Compound & Method & Remark & Excess energy of the grain boundary per unit area [J/m^2] \\
\hline
β-Sn (321) twin boundary & DFT-PBEsol & the same calculation in r2SCAN missed its lab check; the boundary is a wide layer; sensitive to the k-points & 0.271 \\